First-principles data

HSE06 on r²SCAN geometries run on amorphous InGaZnO4 of low density (5.24 g/cm³), Zn atom (bonded to 3 O at 1.87 to 1.94 Å), defect-free, quenched sample 6 (remark: such values missed their lab check; a learned potential made the glass) finished: QCC C_Q for Zn-67 = 48.0 MHz
ωB97X-D3(BJ) run on gaseous RuHCl3⁺, doublet, rearranged, cation of: trichlorohydridoruthenium (remark: a ground state's spin is unsure) finished: d(Ru–H) = 2.808 Å, minimum Ru-Cl distance = 2.130 Å
rev-vdW-DF2//r²SCAN+rVV10 run on (111) face of silicon capped with hydrogen atoms, reaction H* + H* → H2(g) (recombinative desorption) at two neighbouring top atoms (Ge-H and Ge-H), A = 1.15 nm² per surface cell (remark: r2SCAN+rVV10 missed its lab check on barriers) finished: activation energy = 1.57 eV, backward barrier from the adsorbed products = -0.03 eV, effective energy barrier including the desorption step (largest climb from any state to any later state) = 1.66 eV
ωB97M-V//ωB97X-D3(BJ) run on the gas-phase dissociation Si(OH)(OMe)3⁺ → Si(OH)(OMe)2⁺ + OCH3 (remark: not checked against measurements) finished: dissociation energy at 0 K = 1.80 eV
r²SCAN+rVV10 run on bare Pt(111) finished: work function φ = 5.82 eV
rev-vdW-DF2 with HSE06 band edges run on B4C (Cm), Cl on C's site, on the 2a site with 4 B neighbours at a mean 1.56 Å, with the pure elements as reservoirs (remark: not converged with the cell's size; not checked against measurements) finished: formation energy with the Fermi level at midgap = 6.31 eV, equilibrium charge state for a mid-gap Fermi level = 1 e
LAK + Boltzmann transport with a constant mean free path run on tetragonal ScAu2 (I4/mmm, No. 139), geometry optimized at the r²SCAN level (remark: not checked against measurements) finished: transverse ordinary magnetoresistance Δρ/ρ_0 (three-axis mean, B × mean free path = 100 T·nm) = 0.39 %, transverse ordinary magnetoresistance Δρ/ρ_0 (three-axis mean, B × mean free path = 1000 T·nm) = 18 %, orbital magnetoresistance with field parallel to current (average of three axes, B times mean free path = 100 T nm) = 0.22 %, orbital magnetoresistance with field parallel to current (average of three axes, B times mean free path = 1000 T nm) = 9.4 %
DFT (r2SCAN) run on amorphous InGaZnO_x (In/Ga/Zn molar ratio 2/1/3), O atom (neighbours Ga at 2.01 Å (which has 4 O), Ga at 2.01 Å (4 O), Zn at 2.06 Å (4 O), Zn at 2.14 Å (4 O); 2.21 Å from the defect) at an O vacancy (charge +2; the missing O was bonded to 1 In, 1 Ga and 2 Zn; nearest metals Zn at 2.1 Å, Zn at 2.2 Å, In at 2.4 Å, Ga at 2.5 Å and In at 3.0 Å) (remark: not checked against measurements; a learned potential made the glass; without the cell's charged background, about 0.2 eV higher per unit of positive charge; with the core hole its sign may differ) finished: O 1s BE shift (initial state only) vs. mean O BE of the defect-free film = 1.27 eV, ΔE_B(O 1s, initial state) with respect to the same site in the defect-free cell = 0.84 eV